First-principles data

rhombohedral Pb6SiC3 (R3m) was studied in rev-vdW-DF2, where its density of states N(E) averaged over approximately EF ± 0.2 eV equals 0.450 states/eV per atom.
Within r2SCAN, Pb2ZrSnO6 (Amm2) (at 6 GPa) is found to have a longest O bond length in the first coordination shell of 2.133 Å and a relative volume change of -3.828 %.